formula  space group  case  method  remark  result  lab value
CdI2-type SnSe$_2$  -  two-dimensional structure, 1L  HSEsol  -  calculated bandgap energy 1.38 eV  bulk SnSe2 (P-3m1): band gap 1.05 eV (approximate value)
CdInGaSe$_4$  #82  lead-for-gallium substitution (PbGa), substitution level 1/5  r2SCANh  -  calculated HOMO-LUMO energy gap ΔE$_{HL}$ 0.606 eV; largest atomic spin magnetic moment 0.132 μ_B  -
ScTaB$_4$  #47  -  r2SCAN meta-GGA  doubtful: it includes the strain energy of another functional's geometry  heat of formation -0.94 eV per atom  -
RuRhAgAl(1 1 0) slab  #216  6.6 Å thick  DFT (PBE)  -  electronic density of states near the Fermi level (within about 0.2 eV) 1.261 states/eV per atom  -
In$_2$SbP  #115  -  PBE+D3  -  mixing energy relative to InP and InSb in the F$\bar{4}$3m structure 47.36 meV/atom  -
rock-salt LiCl(0 0 1) slab  #225  10.3 Å thick  DFT (PBE)  -  surface energy σ 0.12 J m-2  -
InGaPAs  #156  neutral vacancy on the indium sublattice (VIn), 36-atom supercell, elemental reference states  PET-OMat-S+D3(BJ) (machine-learned potential)  -  E$_{form}$ 3.61 eV  -
SnGe$_3$Si$_8$  #1  neutral vacancy on the silicon sublattice (VSi) (site 4 of 8), 24-atom supercell, elemental reference states  DFT-LDA  doubtful: it includes the strain energy of another functional's geometry  E$_{form}$ 2.70 eV  -
MgCdZn$_2$S$_4$(11$\bar{2}$0) slab  #156  9.8 Å thick  HSE06@PBE  -  VBM depth below vacuum 6.72 eV  -
Rh  Fm-3m  (111) surface, 19.7 Å film  DFT (PBEsol)  -  ⟨d$_{NN}$⟩ 2.658 Å; geometric slab thickness excluding atomic radii 17.38 Å; shortest nearest-neighbor distance 2.643 Å  -
TiGeSi  #44  -  WC  -  electronic density of states near the Fermi level (within about 0.4 eV) 0.559 states/eV per atom  -
Al2AsSb  R3m  (11-20) surface, 8.4 Å film  r2SCAN+rVV10  -  calculated smallest direct gap 1.577 eV  -
α-Nb$_2$C(1 0 0) slab  #62  16.3 Å thick  DFT (PBE)  -  electronic density of states near the Fermi level (within about 0.2 eV) 0.532 states/eV per atom  -
Sc$_5$AlN$_6$(10$\bar{1}$0) slab  #157  5.4 Å thick  DFT (PBEsol)  -  electron affinity (EA) 2.10 eV  -
TaV$_4$Mo  #216  -  r2SCAN meta-GGA  -  electronic density of states near the Fermi level (within about 0.4 eV) 0.572 states/eV per atom  -
Sn$_2$SSe$_3$  #6  two-dimensional structure, 2 monolayers  r2SCAN+rVV10  doubtful  electron effective mass 0.32 m_0  -